Within HISS, Mo in an interstitial position in Si (silicon) (M_tot = 1 μ_B at q = +1, M_tot = 0 μ_B at q = 0) (remark: such values missed their lab check) is found to have an emission FWHM at 0 K for electron capture in charge state +1 of 0.12 eV and a free-to-bound emission linewidth at 0 K (hole capture in charge state 0) of 0.12 eV.
Within HISS, interstitial Ru in monoclinic HfO2 (P21/c) (net spin 1 μB at charge -1 and 0 μB at charge -2) (remark: one charge is never the lowest (negative U); the host also self-traps holes; such values missed their lab check) is found to have a free-to-bound emission linewidth at 0 K (hole capture in charge state -2) of 0.50 eV.
Within HISS, a vacancy on the N sublattice paired with a Ge-for-Si substitution in beta-silicon nitride (N site, CN = 3 (Si), d_avg = 1.73 Å, M = 1 μB (q = 0), 0 μB (q = -1), metastable at q = -1) (remark: such values missed their lab check) is found to have an emission FWHM at 0 K for electron capture in charge state 0 of 0.57 eV and a free-to-bound emission linewidth at 0 K (hole capture in charge state -1) of 0.57 eV.
Ta in an interstitial position in 4H-silicon carbide (M_tot = 1 μ_B at q = +2, M_tot = 0 μ_B at q = +1) was studied in r²SCAN (remark: such values missed their lab check), where its emission FWHM at 0 K for electron capture in charge state +2 equals 0.32 eV and its free-to-bound emission linewidth at 0 K (hole capture in charge state +1) equals 0.32 eV.
Within HSE, Au on Ga's site in wurtzite GaN (P63mc) (net spin 1 μB at charge -1 and 0 μB at charge -2) (remark: such values missed their lab check) is found to have an emission FWHM at 0 K for electron capture in charge state -1 of 0.33 eV and a free-to-bound emission linewidth at 0 K (hole capture in charge state -2) of 0.32 eV.